Compound	Space group	System	Theory	Formation energy of ionised Zr at the conduction-band bottom [eV]
InAlN2	Cm	Zr on Al's site	derived from HSE06, and from a hydrogen-like model (on r²SCAN+rVV10's band mass), and from the study of a defect (r²SCAN+rVV10, against HSE06's band edges)	1.33